Formula  Space group  System  Method  Result
Ta2Si  I4/mcm  (110) facet  DFT (r2SCAN)  specific surface energy 3.06 J/m²
CaSn2O5  Pbam  -  r²SCAN, harmonic  lowest optical phonon frequency ω_opt(Γ) in r2SCAN (< 0 if imaginary) 64 cm-1; ω_max(Γ) (r2SCAN, no LO-TO splitting) 748 cm-1; lowest phonon frequency at cell-doubling wave vectors from r2SCAN (negative values denote imaginary modes) 23 cm-1; r2SCAN imaginary soft-mode frequency (most negative value, 0 if none) 0 cm-1; upper limit of the r2SCAN phonon spectrum 749 cm-1; average phonon frequency ⟨ω⟩ calculated with r2SCAN 351 cm-1
YTaRu2  P4/mmm  -  DFT (r2SCAN)  volume per atom 17.6 A^3/atom
ZrTi2N2  P-3m1  (01-13) facet  DFT (r2SCAN)  specific surface energy 1.80 J/m²
Ba4P2O  Pbca  (131) surface  r²SCAN+rVV10  specific surface energy 0.64 J/m²
Hg2Sn2Sb3P  C2  temperature: 300  Boltzmann equation in the hybrid HSE06  HSE06 mean relative line width of the phonon modes at room temperature from the Peierls-Boltzmann equation 2.23 %; κC/(κP + κC) at room temperature (phonon BTE, HSE06) 3.30 %
rock salt ZrAs  -  -  DFT-PBEsol  smallest principal value of the phonon-limited resistivity tensor at room temperature 34.56 μΩ·cm; ratio of the resistivity along the least conductive direction to that along the most conductive 1.00; phonon-limited electrical resistivity at 77 K from the Ziman formula 6.61 μΩ·cm; phonon-limited (1/ρ)(dρ/dT) at room temperature 0.350 % per K; Drude scattering time τ at room temperature 3.9 fs; PBEsol plasma energy 6.06 eV
Ag3Pb2Cl7  Cmc21  -  r²SCAN+rVV10  calculated density 5.59 g/cc; energy relative to the most stable decomposition products 43 meV/atom; cohesive energy 3.10 eV per atom